Calculated properties

* w-aluminum nitride, pair made of a S-on-N substitution and the N vacancy, charge +1, spin 1/2, about C1 symmetry, nucleus: N with 4 Al at 1.87 to 1.89 Å, 4.52 Å from the atom with the most spin: PBEsol on HSE06 geometries isotropic ¹⁴N hyperfine coupling a 18.1 MHz, axial ¹⁴N hyperfine coupling b (A∥ = a + 2b) 2.24 MHz, quadrupole coupling eQVzz/h of ¹⁴N 0.08 MHz, net spin on the atom (in its Voronoi cell) 0.050 electrons